Computed values

Crystal	Symmetry	System	Method	Remark	Result
molybdenum monocarbide	P-6m2, hexagonal	indium atom occupying a molybdenum lattice site (In_Mo)	r2SCAN	-	Bader charge on In 1.10 e; In site moment, m(In) 0 μ_B; Ω_rel 5.2 Å3; minimum In-C distance 2.36 Å; minimum In-Mo distance 2.79 Å
bare (0001)-oriented cobalt surface	-	surface Co atom (bonded to 9 Co, and to C of the adsorbate; 0.1 Å above the adsorbate-free surface's top heavy atom; one of 3 alike) beside reacted AlHMe2 (split into CH3Al (on Co), H (on Co) and CH3 (on Co)), adsorption density 1.19 nm⁻²	r2SCAN ΔSCF on r2SCAN+rVV10 geometries	its lab check passed, but had no case like this; other products may be lower; about the mean of a spin-split line	Co 2p3/2 binding energy shift relative to the substrate peak -0.02 eV; Co 2p3/2 XPS shift due to initial-state effects, measured from the substrate's own peak -0.06 eV; core-hole screening contribution to the Co 2p3/2 BE shift relative to the substrate signal 0.04 eV
disilicon dinitride oxide	Cmc2_1, orthorhombic	boron atom occupying a silicon lattice site neighboring a vacant oxygen site (B_Si–Va_O), global-minimum configuration found for each charge state	r2SCAN	the supercell may bias an open shell's anisotropy; not checked against measurements	slope of the defect formation energy versus biaxial strain in the (001) plane (tensile positive) for charge state 0 17 meV/%; strain derivative of the defect formation energy under uniaxial tension along [100], charge state 0 -16 meV/%
initially bare Ru(0001), after adsorbing 5.3 I per nm²	-	reaction 1/2 I2(g) → I(surface), 0.76 nm² cell	rev-vdW-DF2//r2SCAN+rVV10	r2SCAN+rVV10 missed its lab check	coverage-averaged reaction energy, 0 → this coverage -2.51 eV; avg. reaction energy, initial coverage 4.0 nm⁻², final coverage as stated -2.54 eV
In-Ga-Zn oxide (amorphous, 10:1:1 metal atomic ratio)	-	In atom (bonded to 4 O; to 5 O without the defect; 2.52 Å from the defect) at an O vacancy holding one H (charge +1; as H on metal; the missing O was bonded to 3 In and 1 Ga; nearest metals Ga at 1.9 Å, In at 2.3 Å, In at 2.5 Å, In at 2.8 Å and In at 3.5 Å)	HSE06 on r2SCAN geometries	such values missed their lab check, which had only other elements; a learned potential made the glass	nuclear quadrupole interaction constant C_Q(¹¹⁵In) 260 MHz
In-Ga-Zn oxide (amorphous, 1:3:2 metal atomic ratio)	-	mean spectrum of 64 random O atoms, 1 eV-broadened spectrum of the pristine material, energy-calibrated to the exp. ZnO peak	r2SCAN with a full core hole	not checked against measurements; a learned potential made the glass	σ_peak of the O K-edge absorption (single peak) 1.03 Mb
gaseous Mo(SiH3)F5	-	name: pentafluoro(silyl)molybdenum	binary-encounter-Bethe (BEB) theory on G0W0 levels//ωB97X-D3(BJ)	not checked against measurements	total electron-impact ionization cross section at 100 eV 14.2 Å²; total electron-impact ionization cross section at 200 eV 12.5 Å²; total electron-impact ionization cross section at 500 eV 7.99 Å²; total electron-impact ionization cross section at 1000 eV 5.03 Å²
amorphous In-Ga oxide (In:Ga = 1:5)	-	O atom (of a hydroxyl; neighbours Ga at 1.87 Å (which has 4 O), In at 2.19 Å (5 O); H at 0.999 Å; 1.0 Å from the defect) at interstitial H (charge +1; as a hydroxyl; nearest metals Ga at 2.4 Å, In at 2.6 Å, Ga at 2.7 Å, Ga at 2.9 Å and Ga at 3.0 Å)	r2SCAN ΔSCF	a learned potential made the glass; without the cell's charged background, about 0.2 eV higher per unit of positive charge	O 1s core-level binding energy shift relative to the O average in the defect-free film 1.25 eV
copper at the symmetric [-111] tilt boundary Σ7 (321) of fcc iridium	-	replacing Ir, 1.21 solute atoms per nm²	LAK + Landauer transport	the same calculation in r2SCAN missed its lab check on pure metals' clean boundaries; may not be converged	ΔRA relative to the clean boundary 0.072 fΩ m²; resistance-area product 0.888 fΩ m²; average probability of electron reflection 63.7 %; Landauer–Büttiker conductance per unit area 0.7165 ×10¹⁵ S/m²
near-interface In_As in the HfO2/In-terminated InAs(001) system	-	1.1 Å into the InAs from interface 2, the lower cation-terminated (001) face of InAs against HfO2, at a site bonded to 4 In, Fermi level at the VBM of InAs, against tetragonal In and grey As	HSE06	one site in one model; includes a wider rearrangement of the stack; not converged with the cell's size; a hybrid's energy for a metal is a doubtful reference; not checked against measurements	formation energy of the +4 charge state 0.48 eV; formation energy of the +3 charge state 1.31 eV; formation energy of the +2 charge state 1.21 eV
nitrogen-vacancy–fluorine complex near the interface of HfO2-capped GaN(0001)	-	1.5 Å deep in GaN, interface 1, Ga-face (0001) GaN/HfO2	HISS	one site in one model; the defect moves or rebonds away from this site; includes a wider rearrangement of the stack; not checked against measurements	passivation energy ΔE_pass w.r.t. molecular F2 at EF − E_VBM = Eg/2 in GaN (< 0 if exothermic) -3.54 eV; passivation reaction energy (negative if exothermic) from HF, releasing 1/2 H2, Fermi level at mid-gap of GaN -0.50 eV
β-Si3N4(0001) slab terminated by 6.0 OH and 6.0 NH per square nanometer of surface	-	Al atom (bonded to 3 C, and to O of the surface) of intact adsorbed AlEt3, adsorption density 0.67 nm⁻²	r2SCAN on r2SCAN+rVV10 geometries	the surface is metastable, as it has a lower form	Al Bader charge (ground state) 2.30 e; final-state Bader charge of Al, including the core-hole charge 2.37 e; number of electrons gained by the adsorbate on core-hole formation from Bader analysis, which overestimates the charge transfer 0.13